Calculated properties

Q: What does WC give for Na₃BaSr₂AsSb₂ in No. 38?
A: The mean electron effective mass is 0.13 electron masses.

Task: estimate the HISS result for V2OH2F2 in C2/c (remark: doubtful).
Answer: mean electron effective mass 2.51 electron masses

Task: estimate the DFT-r2SCAN result for Cs₃K₃TeS₂Se₃ in No. 146.
Answer: mean electron effective mass 0.45 electron masses

Q: What does r2SCAN+D3(BJ) give for InSeF in No. 12?
A: The mean electron effective mass is 0.25 electron masses.

Q: What does DFT-r2SCAN give for an ultrathin sheet of MnPdO₄ in No. 12 (1 layer) (remark: not the ground state; doubtful)?
A: The mean electron effective mass is 1.53 electron masses.

Task: estimate the DFT (LDA) result for GaAl₄P₂As₃ in No. 119 (remark: doubtful).
Answer: mean electron effective mass 0.33 electron masses

Q: What does DFT-PBEsol give for Ag₂SiSSe₂ in No. 36?
A: The mean electron effective mass is 0.14 electron masses.

Q: What does DFT-r2SCAN give for Cs3TlK4S4 in Pm (remark: doubtful)?
A: The mean electron effective mass is 1.58 electron masses.

Q: What does r2SCAN+rVV10+SOC give for InAl3As3Sb in P3m1?
A: The mean electron effective mass is 0.11 electron masses.

Task: estimate the DFT-r2SCAN result for Rb₈Na₄Bi₃As in No. 44.
Answer: mean electron effective mass 0.10 electron masses

Q: What does DFT-PBEsol give for SrB₂C₂ in No. 140 (remark: doubtful: the gap is so narrow that the bands may be inverted)?
A: The mean electron effective mass is 0.79 electron masses.

Task: estimate the DFT-PBEsol result for GeSiO₄ in No. 9.
Answer: mean electron effective mass 0.53 electron masses

Task: estimate the HISS result for Au₂SeCl₂ in No. 2.
Answer: mean electron effective mass 0.57 electron masses

Q: What does rVV10+SOC give for CdSbSe₂I in No. 12?
A: The mean electron effective mass is 0.26 electron masses.

Q: What does DFT-PBEsol give for Zn₆Cd₂SeTe₇ in No. 25?
A: The mean electron effective mass is 0.08 electron masses.

Q: What does rVV10 give for a sheet of HfSeH2 in R-3m (3 layers)?
A: The mean electron effective mass is 0.62 electron masses.

Task: estimate the rMS-RPBEl result for In3SbS6 in P21/m.
Answer: mean electron effective mass 0.46 electron masses

Task: estimate the MS1 result for Rb2LiRhBr6 in P-3m1.
Answer: mean electron effective mass 1.20 electron masses

Task: estimate the DFT-HSE06 result for MgZnTe₂ in No. 43.
Answer: mean electron effective mass 0.15 electron masses

Q: What does BLYP give for Ca₅MgSe₆ in No. 189?
A: The mean electron effective mass is 0.33 electron masses.

Q: What does SCAN+rVV10 give for Cs2SnBr3ClI2 in Fmm2?
A: The mean electron effective mass is 0.42 electron masses.

Task: estimate the DFT-HSE06 result for Mg₂HgZnS₄ in No. 121.
Answer: mean electron effective mass 0.22 electron masses

Q: What does HSE03 give for a sheet of CdI2 in P-3m1 (1 layer)?
A: The mean electron effective mass is 0.46 electron masses.

Q: What does DFT-r2SCAN give for CsRbPdH₄ in No. 119?
A: The mean electron effective mass is 0.66 electron masses.